Calculated properties

Ti2AlN (space group P63/mmc), Cl migration by the interstitial mechanism, in the fastest direction, within the (001) plane by r2SCAN+rVV10 + harmonic transition-state theory on rescaled r2SCAN geometries and vibrations (remark: not checked against measurements; one saddle of the network is mostly a move of host atoms, with an assumed prefactor; most of the impurity would be trapped at vacancies, so a measured diffusivity would be lower) -> base-10 logarithm of the diffusivity D (m²/s) at 100 °C -26.3, base-10 logarithm of the diffusivity D (m²/s) at 400 °C -17.3, base-10 logarithm of the diffusivity D (m²/s) at 800 °C -13.1, activation energy for diffusion from the Arrhenius slope at 400 °C 1.49 eV, log10 of the diffusion pre-exponential factor D_0 (m²/s) at 400 °C -6.2
Ni-Al compound Ni2Al3 (space group P-3m1, trigonal), chlorine interstitial migration, along the fastest diffusion direction, in the (001) plane by PBEsol + harmonic transition-state theory on rescaled r2SCAN geometries and vibrations (remark: not checked against measurements; the lowest interstitial has a host atom off its site, which may take a high barrier to reach; in the undisturbed crystal it would dissolve less, bind to vacancies much more strongly and perhaps move faster; the barrier for three-dimensional diffusion is at rougher settings; one hop wasn't confirmed by a DFT saddle, so a barrier may be higher; reaching this path from the most stable site may cost more) -> base-10 logarithm of the diffusivity D (m²/s) at 100 °C -18.8, base-10 logarithm of the diffusivity D (m²/s) at 400 °C -13.6, base-10 logarithm of the diffusivity D (m²/s) at 800 °C -11.2, activation energy for diffusion from the Arrhenius slope at 400 °C 0.87 eV, log10 of the diffusion pre-exponential factor D_0 (m²/s) at 400 °C -7.1
one additional Cl atom incorporated in an amorphous W64B20N16 matrix, averaged over cells, tunneling neglected by PBEsol + harmonic transition-state theory on rescaled r2SCAN geometries and vibrations (remark: not checked against measurements; a most stable site has a host atom moved to another place, and a lower one may have been missed; an unconverged hop may be higher; mostly host atoms move at a saddle, so the prefactor is poor; leaves out a cell with no converged saddle; for H in metallic glasses such barriers are mostly above the measured ones; a learned potential made the glass; may be off by several orders of magnitude) -> lg(D/(m²·s⁻¹)) at 25 °C -80.0, lg(D/(m²·s⁻¹)) at 100 °C -65.4, lg(D/(m²·s⁻¹)) at 400 °C -39.4
V2AlC (space group P63/mmc), B migration by the interstitial mechanism, in the fastest direction, within the (001) plane by RPBE + harmonic transition-state theory on rescaled r2SCAN geometries and vibrations (remark: not checked against measurements; most of the impurity would be trapped at vacancies, so a measured diffusivity would be lower) -> base-10 logarithm of the diffusivity D (m²/s) at 100 °C -16.2, base-10 logarithm of the diffusivity D (m²/s) at 400 °C -12.0, base-10 logarithm of the diffusivity D (m²/s) at 800 °C -10.1, activation energy for diffusion from the Arrhenius slope at 400 °C 0.70 eV, log10 of the diffusion pre-exponential factor D_0 (m²/s) at 400 °C -6.8